Calculated properties

compound; symmetry; system; theory; remark; result
amorphous Si3N4 with 4.3 NH2 and 4.3 NH per nm²; -; reaction N-H* + PH3 → N-PH2* + H2, 1.16 nm² cell; ωB97M-V//r2SCAN+rVV10; "r2SCAN+rVV10 missed its lab check on barriers; its edge-sharing tetrahedra may be unusually reactive; one patch of a glass that a learned potential made; the slab has a lower form"; "activation energy from the adsorbed state 2.51 eV; energy of the transition state with respect to the separated reactants 2.15 eV"
amorphous mixed oxide of indium, gallium and zinc in the atomic proportions 3:2:1; -; "In atom (bonded to 6 O; 3.70 Å from the defect) at an O vacancy holding one H (charge +1; as H on metal; the missing O was bonded to 2 In and 1 Zn; nearest metals In at 1.9 Å, Zn at 2.3 Å, In at 2.6 Å, Ga at 2.9 Å and Ga at 3.3 Å)"; r2SCAN; "not checked against measurements; a learned potential made the glass; includes a lasting rearrangement of the glass; without the cell's charged background, about 0.2 eV higher per unit of positive charge; with the core hole its sign may differ"; "initial-state In 1s binding energy relative to the average for indium in the defect-free film 0.17 eV; initial-state ΔBE(In 1s) vs. the same atom without the defect -0.08 eV"
low-density amorphous InGaZnO4 (5.24 g/cm³); -; "O atom (bonded to 1 In and 2 Zn; to 1 In, 1 Ga and 2 Zn without the defect; 2.93 Å from the defect) at interstitial H (charge -1; as H on metal; nearest metals Ga at 1.5 Å, Zn at 2.7 Å, Ga at 2.8 Å, Ga at 3.0 Å and In at 3.0 Å)"; HSE06 on r2SCAN geometries; "such values missed their lab check; a learned potential made the glass; usually not the lowest form at this charge"; ¹⁷O C_Q 2.66 MHz
the reaction CH3N* → CH2N* + H* on Si-terminated Mo3Si(110); -; -; RPBE//rev-vdW-DF2; -; activation barrier relative to the adsorbed reactant 1.00 eV
O-site N in amorphous In-Ga mixed oxide ([In]:[Ga] = 1:1); -; at an O site originally bonded to Ga at 1.82 Å, Ga at 2.01 Å, In at 2.16 Å, In at 2.20 Å, Fermi level at the conduction band minimum, against ½N2 and ½O2; r2SCAN; "a learned potential made the glass; not checked against measurements, and a related check on crystals missed; a single hole may be bound too weakly; one site in one model"; energy required to form the defect in charge state 0 4.72 eV
monoclinic ZrO2; P21/c; F–vacancy complex (F_O–V_O), charge 0, spin 1/2, on the O site with 4 Zr at a mean 2.21 Å and the O site with 3 Zr at a mean 2.09 Å, about C1 symmetry, nucleus: F with 3 Zr at 2.14 to 2.27 Å, part of the defect, 2.23 Å from the atom with the most spin; r2SCAN on HSE06 geometries; -; ∫(ρ↑ − ρ↓) dV over the atom's Voronoi cell 0.040 electrons
elementary step *SiCl2OC(CH3)(CHC(CH3)(O)) → *SiClOC(CH3)(CHC(CH3)(O)) + *Cl on the Si termination of IrSi(011) (cell axes b < a < c); -; -; rev-vdW-DF2; -; "Si–Cl distance in the transition state, breaking bond 2.68 Å; ν_imag of the transition state (magnitude, slab frozen) 28 cm⁻¹; net Bader charge on the adsorbate in the activated complex -1.27 e; E_ZPE(TS) − E_ZPE(IS) -0.02 eV"
aqueous conversion of [Ce(NH2OH)(H2O)7]³⁺ (dodecahedral, doublet, ligand bound by 1 O on N, protonated at amine N) to [Ce(NH2OH)(H2O)6]³⁺ (capped trigonal prismatic, doublet, ligand bound by 1 O on N, protonated at amine N); -; "balanced by liquid water; ligand, in any protonation state: hydroxylamine"; ωB97M-V/SMD//B3LYP-D4 with no outer waters; not checked against measurements; standard Gibbs free energy change at 25 °C 4.2 kJ mol⁻¹
amorphous In-Zn-O with In:Zn = 1:2; -; "Zn atom (bonded to 4 O; 3.52 Å from the defect) at interstitial H (charge -1; as a hydroxyl; nearest metals Zn at 2.4 Å, Zn at 2.5 Å, In at 2.6 Å, In at 2.6 Å and In at 2.8 Å)"; LAK on r2SCAN geometries; "such values missed their lab check; a learned potential made the glass; it may ionize in a larger cell; metals trap two of the electrons, and in HSE06 such forms are almost never as stable as charge +1; includes a lasting rearrangement of the glass"; C_Q(⁶⁷Zn) 14.1 MHz
SiMe3(NMe2) adsorbed on Si(100)-(2×1), with one H on each dimer atom; -; coverage 0.85 per nm², intact; RPBE-D3//r2SCAN+rVV10; not checked against measurements; adsorbate binding energy E_b (more negative = stronger binding) -0.41 eV
bare Cu(111) slab; -; "reaction Hf(NMe2)4 → C8H23HfN4* + H* (by C-H scission; Hf(NMe2)4 = tetrakis(dimethylamido)hafnium) at a full inhibitor layer of acetic acid (bound by AcOH → C2H3O2* + ½ H2; 6.7 per nm²), 1.48 nm² cell, gas at 10 Pa"; transition-state theory on rev-vdW-DF2//r2SCAN+rVV10; "not checked against measurements; the inhibitors move aside, over an unknown barrier; with estimated vibrations"; "E_a(from adsorbed state, 250 °C) in the Arrhenius rate law 1.35 eV; log10 of the first-order rate constant for reaction of the adsorbed species, in s⁻¹, at 250 °C -3.1; log10 of the rate constant of the reverse reaction in s⁻¹ at 250 °C 3.0; log10 γ (γ = reaction probability per collision) at 250 °C -18.8"
the aqueous cleavage of the Si-O bond of Si(OH)3-OZr(OH)3 (a cluster model of a silicate of Zr) by water (helped by H3PO4); -; 3 further explicit waters, etchant at 1 mol/L, associative path; LC-ωPBE-D3(BJ)/SMD//B3LYP-D4; "this method missed its lab check; the metal has fewer neighbors than in many solids, so may react far more easily than its film; the metal may hold too few waters; forms with a further bridge, which can be much lower, were left out"; "Δ‡G at 25 °C (greatest increase from the reactants or any preceding local minimum) 86.8 kJ mol⁻¹; log10 of the Eyring rate constant per bond (s⁻¹) at 25 °C and 1 M etchant -2.4"